Computed values

Compound, Space group, Method, Bulk modulus [GPa]
triclinic Bi₇Ta₃O₁₈ (bismuth tantalum oxide), P1, r2SCAN+rVV10, 90
MnIrO4, I41md, r²SCAN, 270
BiRhSe, P213, r2SCAN+rVV10, 117
orthorhombic ordered Cu₂Sn₀.₅Ge₀.₅, Cmcm, PBEsol, 123
Al2SnO5, P-1, r²SCAN, 153
CoTi6N4, Cmcm, r2SCAN+rVV10, 241
triclinic In₂SiS₃, P1̄, r2SCAN+rVV10, 19
Sc3TaN4, R-3m, r²SCAN, 245